Computed values

molybdenum(III) oxide (space group #167) by r2SCAN+U => B/G ratio 3.32, longitudinal sound velocity 6.45 km s⁻¹, transverse speed of sound 2.99 km s⁻¹, mean sound speed 3.37 km s⁻¹, Debye temperature 438 K, κ_min 1.3 W/(m K)